Formula; Symmetry; Theory; min. optical phonon freq. at Γ (imag. as negative) [1/cm]
triclinic Br1 Cl2 I1; No. 2; HSE06+D3(BJ); 47.19
Na2WBr6; Fm-3m; BEEF-vdW; -68.66
monoclinic C18H19F2FeN6O3S2; No. 9; r²SCAN+rVV10; 37.70
hexagonal In1 Pt2 Si1 Zn4; No. 187; PET-OMAD-S (machine-learned potential); 36.50